Computed values

According to r²SCAN on HSE06 geometries, Hᵢ in zinc-blende gallium arsenide (charge 0, spin 1/2, about C3v symmetry, nucleus: As with 4 Ga at 2.44 to 2.45 Å, 8.54 Å from the atom with the most spin, mean of 3 alike) (remark: this charge is never the stable one) has an eQV_zz/h at the ⁷⁵As nucleus of -7.67 MHz and a N↑ − N↓ in the atom's Voronoi cell of 0.011 electrons.
At the DD-PBE0 on HSE06 geometries level, C_Si-As_Si in alpha-quartz silica (P3₂21) (charge 0, spin 1/2, about C1 symmetry, nucleus: As with 4 O at 1.73 to 1.90 Å, part of the defect and with the most spin) (remark: this charge is never the stable one) shows an eQV_zz/h at the ⁷⁵As nucleus of -101 MHz and a N↑ − N↓ in the atom's Voronoi cell of 0.393 electrons.
According to HSE06 hybrid DFT, As on O's site in wurtzite ZnO (P63mc) (charge 0, spin 1/2, about Cs symmetry, nucleus: As with 4 Zn at 2.33 to 2.35 Å, part of the defect and with the most spin) has an eQV_zz/h at the ⁷⁵As nucleus of 267 MHz, an electric field gradient asymmetry parameter of 0.04, a N↑ − N↓ in the atom's Voronoi cell of 0.533 electrons, a spin-up minus spin-down s occupation in the atom's PAW sphere of 0.002 electrons, a spin-up minus spin-down p occupation in the atom's PAW sphere of 0.310 electrons and a d-projected spin magnetization within the atom's PAW sphere of 0.002 electrons.
At the r²SCAN on HSE06 geometries level, As_Ga in alpha-gallium nitride (charge +1, spin 1/2, about C3v symmetry, nucleus: As with 4 N at 1.91 to 2.16 Å, part of the defect, 2.16 Å from the atom with the most spin) (remark: this charge is never the stable one) shows an eQV_zz/h at the ⁷⁵As nucleus of -28.1 MHz and a N↑ − N↓ in the atom's Voronoi cell of 0.190 electrons.
According to DD-PBE0 on HSE06 geometries, Va_C-As_Si in 4H-silicon carbide (4H polytype, charge 0, spin 1/2, on the hexagonal site of Si and the quasi-cubic site of C, about Cs symmetry, nucleus: As with 3 C at 1.97 to 2.01 Å, part of the defect, 3.07 Å from the atom with the most spin) has an eQV_zz/h at the ⁷⁵As nucleus of -167 MHz and a N↑ − N↓ in the atom's Voronoi cell of 0.037 electrons.
According to r²SCAN on HSE06 geometries, As_N in β-silicon nitride (charge -1, spin 1/2, on the N site with 3 Si at a mean 1.74 Å, about C1 symmetry, nucleus: As with 3 Si at 2.15 to 2.25 Å, part of the defect, 2.25 Å from the atom with the most spin) (remark: this charge is never the stable one) has an eQV_zz/h at the ⁷⁵As nucleus of 46.4 MHz and a N↑ − N↓ in the atom's Voronoi cell of 0.004 electrons.